DFT results

Task: estimate the transition-state theory on optB88-vdW//r2SCAN+rVV10 result for bis(ethylcyclopentadienyl)ruthenium adsorbed on a full inhibitor layer of (dimethylamino)trimethylsilane (bound by SiMe3(NMe2) + H* → SiC3H9* + C2H7N; 2.8 per nm²) on amorphous SiO2 surface bearing 4.1 OH groups per nm² (A = 1.45 nm² per cell) (remark: not checked against measurements; one patch of a glass that a learned potential made; the slab has a lower form; with estimated vibrations).
Answer: base-10 logarithm of the rate constant for desorption of the intact molecule in s⁻¹ at 150 °C 9.2, base-10 logarithm of the rate constant for desorption of the intact molecule in s⁻¹ at 250 °C 11.0 and base-10 logarithm of the rate constant for desorption of the intact molecule in s⁻¹ at 350 °C 12.1